Simulation summary

## In2Al2N3As (Pmm2, #25)
DFT (PBEsol) results
mean atomic volume: 15.3 Å^3/atom

## Sc3As2S (P-3m1, #164)
HSE12 results
mean atomic volume: 19.4 Å^3/atom

## Ge4S7Te (Pm, #6)
rVV10 results
mean atomic volume: 21.9 Å^3/atom

## SrHgIn2Ge (I4mm, #107)
rev-vdW-DF2 results
average DOS within approximately ±0.2 eV of the Fermi level: 0.325 states/eV per atom

## Tl2SnTe (I-42d, #122)
DFT (PBEsol) results
elastic stiffness constant C44: 15.09 GPa
νH: 0.338
longitudinal sound speed in the polycrystalline material: 2.477 km s⁻¹
transverse elastic wave velocity in the polycrystal: 1.225 km s⁻¹
θD from the mean sound velocity: 121.4 K

## KVBr6 (C2/m, #12)
r2SCAN meta-GGA results
reciprocal of the direction-averaged inverse hole effective mass: 0.757 m_e

## MoPt8 (I4/mmm, #139)
GFN1-xTB (tight binding) results
mean atomic volume: 17.6 Å^3/atom

## Ba2Bi2O2Te3 (C2/m, #12), lattice fixed to that of Ba2Bi2O2Se3
DD-r2SCANH results
theoretical minimum direct energy gap: 1.847 eV

## tantalum monosulfide (I4_1md, #109)
HSE03 results
minimum optical phonon frequency ω_min at the Γ point (imaginary modes negative): 115.2 cm⁻¹

## CsSrInI6 (P312)
PBEsol+D3(BJ) results
average electronic part of the relative permittivity: 3.369
polarization-averaged long-wavelength refractive index: 1.835

## Zr2TiMnAl3 (P6mm)
SevenNet-l3i5 (machine-learned potential) results
remark: doubtful: this method may have relaxed the cell to another structure than the given one
elastic stiffness constant C44: 44.89 GPa
highest Γ-point phonon frequency of the simulation cell: 503.3 cm⁻¹

## Sr3InO (Pm-3m, #221)
optB88-vdW results
mean atomic volume: 27.9 Å^3/atom

## NbTiMo4 (P3m1)
PET-MAD-S 1.6 (machine-learned potential) results
isotropic shear modulus μ (Hill approximation): 67.20 GPa
E_VRH: 177.2 GPa
elastic stiffness constant C11: 249.9 GPa
elastic stiffness constant C12: 120.9 GPa
elastic stiffness constant C13: 119.3 GPa
elastic stiffness constant C33: 247.6 GPa

## MgCu2O4 (I4_1/a, #88)
DFT (PBEsol) results
mean atomic volume: 9.6 Å^3/atom

## In6PN4Sb (P3m1, #156)
r2SCAN meta-GGA results
remark: without LO-TO splitting
highest-frequency Γ mode without LO–TO splitting: 561 cm⁻¹

## BaSi6N8O (Imm2, #44), -3.6% biaxial strain parallel to (001)
HSE06+BSE results
binding energy of the first direct exciton: 0.666 eV
E_opt (first bright exciton): 5.316 eV
refractive index at 589 nm including excitonic effects: 2.101